Formula & Space group & System & Method & Remark & Result \\
\hline
(110)-oriented Ti$_{2}$TaMn$_{3}$ surface & #123 & 8.4 Å thin film & r2SCAN & doubtful & workfunction 4.67 eV \\
NbTi3Si3Ge & Pm & neutral Si vacancy (site 2 of 3), 32-atom cell, from the pure elements & SG4 & doubtful: it includes the strain energy of another functional's geometry & formation energy E$_{f}$ 2.58 eV \\
Zn4STe3 & R3m & P substituting for Te (site 2 of 3), 1 in 12 & HSE06 & - & calculated width of the largest electronic gap close to E$_{F}$ 1.511 eV; calculated gap between the highest occupied and lowest unoccupied levels 0.000 eV \\
Ca$_{2}$ZrO$_{4}$ & #55 & - & rigid-ion Morse (force field) & - & mean atomic volume 13.5 Å³/atom \\